r2SCAN meta-GGA predicts that In7AlSb8 (space group F-43m) has a calculated energy band gap of 0.25 eV. r²SCANh predicts that Bi₃Ge₆MoO₁₈ (space group P3, No. 143) has a calculated energy band gap of 2.86 eV. r²SCAN+rVV10 predicts that UZrC₂ (space group R3̄m, No. 166) has a calculated energy band gap of 0.00 eV. r²SCANh gives Ca₆TiO₈ (space group Fm3̄m, No. 225) a calculated energy band gap of 4.92 eV. DD-r²SCANH with spin-orbit coupling predicts that BaHfSi₃O₉ (space group P6̄c2, No. 188) has a calculated energy band gap of 8.42 eV. HSE06 hybrid DFT predicts that cubic barium fluoride (space group Fm3̄m, No. 225) has a calculated energy band gap of 8.74 eV. Experimentally, it has a band gap of 10.6 eV. HSE06 hybrid DFT predicts that Si₆O₁₁(C₄H₁₀N₂)(OH)₂ (space group C2/c, No. 15) has a calculated energy band gap of 5.35 eV. HSEsol gives RhBe₁₆Sn₇Ge₈As₃₂ (space group P2, No. 3) a calculated energy band gap of 0.00 eV. HSE06 hybrid DFT gives Gd₁₅Cu₁₆SbO₄₈ (space group Cm, No. 8) a calculated energy band gap of 1.60 eV. HSE06 hybrid DFT gives Na₂TiTeO₆ (space group R3, No. 146) a calculated energy band gap of 4.47 eV. evGW0 predicts that wulfenite (lead molybdate) (space group I4₁/a, No. 88) has a calculated energy band gap of 4.66 eV. GW (G0W0 from r²SCAN) predicts that ZnTiN2 (space group Pna21) (start: r²SCAN) has a calculated energy band gap of 3.61 eV. G0W0 with spin-orbit coupling predicts that TiTe₇S₈O₃₂ (space group P1, No. 1) has a calculated energy band gap of 4.96 eV. r2SCAN meta-GGA predicts that Pd₁₃Se₂ (space group P1̄, No. 2) has a calculated energy band gap of 0.00 eV. HSE06 with spin-orbit coupling gives bismuth copper oxytelluride (space group P4/nmm, No. 129) a calculated energy band gap of 0.27 eV. As measured, BiCuOTe (P4/nmm) has a band gap of 0.4 eV (approximate value). an optimally tuned hybrid with spin-orbit coupling gives Ga₂SiTe (space group I4̄2d, No. 122) a calculated energy band gap of 1.27 eV. HSE06 hybrid DFT gives layered perovskite strontium pyroniobate (space group Cmc2₁, No. 36) a calculated energy band gap of 4.20 eV. In experiments on Sr2Nb2O7 (Cmc21), the band gap is 3.9 eV (layered perovskite). r2SCAN meta-GGA predicts that Cu15Al4Sn (space group P4/mmm) has a calculated energy band gap of 0.00 eV. r²SCAN+rVV10 gives CeAgZnAs₂ (space group P3m1, No. 156) a calculated energy band gap of 0.54 eV. HSE06 hybrid DFT predicts that Li2Al2SiO6 (space group C222) has a calculated energy band gap of 6.41 eV. r2SCAN meta-GGA predicts that Hf15Sn (space group P-6m2) (no spin) has a calculated energy band gap of 0.00 eV. r²SCAN+U predicts that NaFeSnO4 (space group Pnma) has a calculated energy band gap of 2.20 eV. DD-r²SCANH with spin-orbit coupling gives Na2ThSe3 (space group C2/m) a calculated energy band gap of 3.79 eV. G0W0 with spin-orbit coupling predicts that tungsten difluoride dioxide (space group Pmc2₁, No. 26) has a calculated energy band gap of 4.93 eV.